Calculated properties

ScTeSe4 (C2/m) by optB86b-vdW => E_exf per unit area 25.2 meV/Å²
AgUBr6 (C2) by r2SCAN+rVV10 (remark: the magnetic order is undecided) => magnetic moment per atom 0.00 μ_B/atom